First-principles data

* Ag6 Pt5 (Cm), V_Ag[0] center (site 1 of 6), 33 atoms per supercell: GGA-PBEsol density of states within about 0.4 eV of the Fermi energy 0.588 states/eV per atom
* RuIr2Co, (100) film, about 8 Å thick ({110} on the underlying tetragonal axes), with Pt for the outermost Ru: HISS (remark: doubtful) electron work function 5.01 eV